Simulation summary

formula	symmetry	case	theory	VBM depth below vacuum [eV]
(112)-oriented BaSr₂GaO₄F surface	I4/mcm	outermost layer half a layer of Ga₂F₂, subsurface O, from the bulk band edges	r2SCAN meta-GGA	5.20
(210)-oriented Dion–Jacobson layered perovskite CsBiNb₂O₇ surface	-	outermost layer half a layer of O, subsurface NbO₂, from the bulk band edges	HSE06 hybrid DFT	8.01
(100)-oriented ordered Ga₀.₂₅Al₀.₇₅As surface	P-43m	outermost layer Al (out of GaAl), subsurface 2 As, from the bulk band edges	r2SCAN meta-GGA	5.44
(100)-oriented CsSO₃F surface	P2₁/c	outermost layer F, subsurface O, from the bulk band edges	r2SCAN meta-GGA	7.25
C8H16Mn3N6O16	P-1	(110) surface, ending in half a plane of H over half a plane of H and OH, from the bulk band edges	HSE06 hybrid DFT	5.79
(114)-oriented CuAl₃As₂Se₂ surface	P-4m2	outermost layer CuAl₃As₂Se₂, subsurface CuAl₃As₂Se₂, from the bulk band edges	r2SCAN meta-GGA	5.04
(001)-oriented KCdCl₃ surface	Pnma	outermost layer Cl, subsurface Cd, from the bulk band edges	HSE06 hybrid DFT	8.75
(101)-oriented AgMg₂GaTe₄ surface	I-42m	outermost layer half a layer of Ag, subsurface Te, from the bulk band edges	HSE06 hybrid DFT	5.76
(010)-oriented CrSb(PO₄)₂ surface	P2₁/m	outermost layer 2 O, subsurface CrSbP₂O₄, from the bulk band edges	HSE06 hybrid DFT	8.27
(110)-oriented ThPtSn surface	F-43m	outermost layer ThPtSn, subsurface ThPtSn, from the bulk band edges	HSE06 hybrid DFT	4.06
Na4FeO4	P-1	(001) surface, ending in Na over O, from the bulk band edges	HSE06 hybrid DFT	4.64
CdBeS2	Pmc21	(100) surface, ending in BeS over CdS, from the bulk band edges	HSE06 hybrid DFT	6.77
Na2TiCl4	Pbam	(010) surface, ending in Cl over Na, from the bulk band edges	HSE06 hybrid DFT	4.51
MgCdSn2P4	I-4	(101) surface, ending in half a plane of P over Cd, P and Sn, from the bulk band edges	r2SCAN+rVV10	5.11
La2ZnSnO6	R-3	(10-14) surface, ending in 2 O over La2ZnSnO2, from the bulk band edges	r2SCAN meta-GGA	6.13
(100)-oriented Bi₅Nb₃O₁₅ surface	Pnc2	outermost layer half a layer of Bi, subsurface 2 O, from the bulk band edges	HSE06 hybrid DFT	5.44
(0001)-oriented Ba₂Mn₂Sb₂O surface	P6₃/mmc	outermost layer BaO, subsurface Mn, from the bulk band edges	HSE06 hybrid DFT	2.04
(10-12)-oriented CaMg₅As₄ surface	P-3m1	outermost layer Mg, subsurface Mg and As, from the bulk band edges	r2SCAN meta-GGA	3.80
(101)-oriented monoclinic AgSbS₂ surface	C2/c	outermost layer half a layer of Ag, subsurface S, from the bulk band edges	HSE06 hybrid DFT	5.47
(01-12)-oriented Sr₂Zr₇O₁₆ surface	R-3	outermost layer half a layer of ZrO₂, subsurface O, from the bulk band edges	HSE06 hybrid DFT	7.18
BiMg₂O₂(PO₄)	Cmcm	(221) facet, outermost layer O, subsurface O, from the bulk band edges	HSE06 hybrid DFT	7.83
(010)-oriented Cd₄OS₃ surface	Pmn2₁	outermost layer Cd, subsurface S, from the bulk band edges	HSE06 hybrid DFT	6.49
α-MnMoO4-type CrVO4	C2/m	(110) surface, ending in O over O and Cr, from the bulk band edges	HSE06 hybrid DFT	7.49
(10-14)-oriented Ca₄MgTe₅ surface	R-3m	outermost layer Te (out of CaTe), subsurface Ca (out of CaTe), Te (out of CaTe), Ca (out of CaTe) and MgTe, from the bulk band edges	HSE06 hybrid DFT	5.77